DFT results

Mo(110) (clean surface), Se atom (bonded to 4 Mo of the surface) of reacted H2Se (split into Se (on Mo) and 2 × H (on Mo)), coverage = 0.89/nm2
functional: r²SCAN+rVV10
remark: other products may be lower
shortest Se(adsorbate)–Mo(surface) bond length: 2.52 Å
longest Se–Mo bond length to the surface: 2.85 Å
height h above the top non-H atom of the adsorbate-free slab: 1.9 Å

ZnGaInO₄ (P2/m, no. 10), cobalt incorporated on the gallium sublattice (Co_Ga), ordered cation arrangement, net magnetization 4 μB (q = 0), 3 μB (q = -1)
functional: HISS
remark: such values missed their lab check
Franck–Condon energy E_FC in final charge state 0, from the ground-state geometry of initial charge state -1: 1.17 eV
Huang–Rhys factor S for relaxation in charge state 0 from the geometry of charge state -1: 27
accepting-mode phonon energy ħΩ for charge state 0, along the 0/-1 configuration coordinate: 39 meV
Franck–Condon energy E_FC in final charge state -1, from the ground-state geometry of initial charge state 0: 1.16 eV
Huang–Rhys factor S for relaxation in charge state -1 from the geometry of charge state 0: 29
accepting-mode phonon energy ħΩ for charge state -1, along the 0/-1 configuration coordinate: 36 meV

ZrCo3B2 (R-3m), r2SCAN structure
functional: r²SCAN + Boltzmann transport with a constant relaxation time
remark: this method missed its lab check on Hall coefficients for a constant mean free path; so anisotropic that a polycrystal's value can lie far from the mean
ordinary Hall effect (OHE) coefficient in a weak a-axis magnetic field at 295 K (negative for electrons): 3.61 ×10⁻¹⁰ m³/C
initial slope dρ_H/dB of the ordinary Hall resistivity at 295 K for B ∥ c (negative if electron-like): -2.99 ×10⁻¹⁰ m³/C
ordinary Hall coefficient R_0 in the weak-field limit at 295 K, averaged over directions (negative for electron-like carriers): 1.41 ×10⁻¹⁰ m³/C

hydroxylated bixbyite Y₂O₃(111) slab carrying 3.1 bridge-bonded OH per nm², band of the O-H stretch of OH bonded to three Y (6 modes per cell), 1.9 nm² supercell
functional: PBEsol
remark: not checked against measurements
out-of-plane IR intensity per cell: 66 km/mol

a-HfO₂-coated a-InGaZnO₄, O atom (bonded to 1 O at 1.48 Å and 3 Hf at 2.18 to 2.66 Å; 5.3 Å from the defect's centre; 4.0 Å into the amorphous HfO2 from the interface) at an O vacancy with added 2 F (charge +2; 0.9 Å into the amorphous HfO2 from the interface) in a stack
functional: PBEsol ΔSCF on HSE06 geometries
remark: atoms' shifts narrowly missed their lab check; one small model of the interface; includes a wider rearrangement of the stack; atoms move off their sites; a final state kept from drawing electrons into an empty level
O 1s CLS vs. the same atom with the defect absent: 2.76 eV
initial-state O 1s binding energy shift relative to the same atom in the defect-free structure: 2.66 eV
final-state (screening) contribution to the O 1s binding energy shift relative to the same atom in the defect-free structure: 0.10 eV

reaction Ru(tmm)(CO)* → Ru(tmm)* + CO* on Ru(10-11), tmm: trimethylenemethane
functional: harmonic transition-state theory on optB88-vdW//rev-vdW-DF2
remark: the same calculation in rev-vdW-DF2 missed its lab check on barriers
200 °C forward rate constant, log10(k/s⁻¹): 11.6
300 °C forward rate constant, log10(k/s⁻¹): 11.8
400 °C forward rate constant, log10(k/s⁻¹): 12.0
base-10 logarithm of the per-site reverse rate constant in s⁻¹ at 300 °C and unit coverages: 11.0

gas-phase silylation Nb((CH3)3CN)(N(CH3)2)3 + SiH4 → Nb((CH3)3CN)(N(CH3)2)2(SiH3) + HN(CH3)2
functional: transition-state theory with Eckart tunneling on ωB97M-V//ωB97X-D3(BJ)
remark: not checked against measurements
log10 of the bimolecular rate constant in cm³/(molecule·s) at 100 °C (high-pressure limit): -29.1
log10 of the bimolecular rate constant in cm³/(molecule·s) at 200 °C (high-pressure limit): -25.5
log10 of the bimolecular rate constant in cm³/(molecule·s) at 300 °C (high-pressure limit): -23.2
log10 of the bimolecular rate constant in cm³/(molecule·s) at 400 °C (high-pressure limit): -21.5

amorphous Al2O3 with 7.2 F per nm², C atom (bonded to 3 H and C; C-C 1.53 Å) of intact adsorbed AlEt3, coverage 0.90 per nm²
functional: r²SCAN on r²SCAN+rVV10 geometries
remark: one small patch, and a learned potential made the glass; the surface is metastable, as it has a lower form; partly dissociated, with a bond stretched by over 18%; a bond of the surface opens
ground-state Bader charge of C: 0.00 e
Q_Bader of C (final state, incl. core-hole charge): -1.10 e
Bader electron gain ΔN of the adsorbate in response to core ionization (overestimates the transferred charge): 0.08

Si(001)-(2×1) with H on the surrounding sites and one Ge atom in the nearest non-bonded equivalent top-layer site, reaction Cl* + H* → HCl(g) (recombinative desorption) at neighbouring atoms of two dimers in one row (Si-Cl and Si-H), surface cell area 2.36 nm²
functional: rev-vdW-DF2//r²SCAN+rVV10
remark: r2SCAN+rVV10 missed its lab check on barriers; a lower path may exist; the saddle may be that of another motion
forward reaction barrier, E_a,fwd: 2.87 eV
reverse activation energy from the adsorbed products: 0.05 eV
energetic span of the reaction path, desorption included (largest rise from any state to a later one): 3.10 eV

NH₃-assisted hydrolysis of the Si-Br bond of Si(SiH₃)₃-Br (cluster model of halogen-etched Si) in water, reactants plus 3 explicit H2O, etchant conc. 1 M, direct non-adduct route
functional: LC-ωPBE-D3(BJ)/SMD//B3LYP-D4
remark: this method missed its lab check; no saddle was found, so a constrained structure stands in for it
activation free energy with respect to the isolated reactants at 25 °C (Si–Br scission with Si–O formation and H transfer): 30.8 kJ/mol

H/Si(110) (H-capped everywhere but the reacting site), band of the bend of SiH bonded to three Si (2 modes per cell) at the reacting site after the step SiH4(g) → SiH3* + H* (at two bonded surface atoms (bare Si and bare Si)), 1.3 nm² supercell
functional: r²SCAN+rVV10
remark: not checked against measurements; this method's intensities are noisy on Si and Ge, and weak ones by twofold or more; the product may have lower forms
out-of-plane IR intensity per cell: 1.3 km/mol

self-trapped hole center in the peroxide configuration (q = +2) in amorphous In-Ga-Zn oxide (1:3:6 cation ratio), average over VBM sites, E_F at the CBM, referenced to the pristine film
functional: r2SCAN
remark: a learned potential made the glass; not checked against measurements, and a related check on crystals missed
ΔE_f (charge +2): 3.49 eV

bare W(110) slab, HfI4 adsorbed on a full inhibitor layer of bis(dimethylamino)dimethylsilane (bound by SiMe2(NMe2)2 → SiC4H12N* + C2H6N*; 1.3 per nm²), A = 1.48 nm², P = 10 Pa
functional: transition-state theory on optB88-vdW//r²SCAN+rVV10
remark: not checked against measurements; it binds more strongly between the inhibitors; with estimated vibrations
log10 of the fractional coverage of physisorbed or chemisorbed intact molecules in equilibrium with the gas at 250 °C, not counting reactions: -8.3

the Σ5 (001) twist grain boundary in bcc Nb
functional: PBEsol
remark: the same calculation in r2SCAN missed its lab check
grain-boundary energy, γ_GB: 1.389 J/m²

Zr(NEtMe)4 adsorbed on bare CoSi2(111), ending in a Si-Co-Si trilayer, coverage 0.91 per nm², intact
functional: r²SCAN+rVV10
net Bader charge of the adsorbate: -0.76 e
adsorbate-induced work function change: -2.10 eV

Sc vacancy on Al-terminated L12 Al3Sc(210), without reconstruction, thermodynamically most stable termination
functional: RPBE
remark: the same calculation in r2SCAN missed its lab check on pure metals' adatoms; its lowest form is Al vacancy plus Sc vacancy plus Al adatom; a lower form of the defect may exist; this ideal face wouldn't be stable in equilibrium
activation energy for migration along [001]: 2.35 eV
Arrhenius activation energy for diffusion (formation + migration) in direction [001], stoichiometric material at 300 °C: 2.92 eV
migration energy in the [001] direction referenced to the lowest metastable state on the path: 1.66 eV